{"formula": "strontium nickel germanide (Sr2NiGe2)", "sg": "#12", "case": "(010) face, 8.6 Å film", "xc": "PBEsol", "electronic density of states near the Fermi level (within about 0.2 eV) [states/eV per atom]": 0.576}
{"formula": "Ga5Al3TeSe7", "sg": "P3m1", "case": "Sb substituting for Se (site 4 of 7), 14.3% Sb", "xc": "HSE06+D3(BJ)", "calculated ε(lowest unoccupied) − ε(highest occupied) [eV]": 0.000}